First-principles data

MgHfBi (space group I4/mmm), Zr substituting for Hf, 1 in 10 by HSE12 → density of states within about 0.4 eV of the Fermi energy 0.333 states/eV per atom
LaCoC (space group P4_2/mmc), V(C) (q = 0), 24-atom simulation cell by r2SCAN (remark: doubtful) → density of states within about 0.4 eV of the Fermi energy 0.531 states/eV per atom
VNbO4 (space group C2/m) by PBEsol → density of states within about 0.4 eV of the Fermi energy 0.480 states/eV per atom, spin polarization near the Fermi level 90.39 %, arithmetic mean of the Voigt and Reuss shear moduli 58.76 GPa, E_VRH 158.9 GPa, largest local magnetic moment (spin contribution) 1.369 μ_B, Poisson's ratio ν_H in the Hill approximation 0.353
ordered Hf0.5Zr0.5Cr2 (space group F-43m), Mo(Cr), on 1 of 16 sublattice sites by HSE06 → density of states within about 0.4 eV of the Fermi energy 0.507 states/eV per atom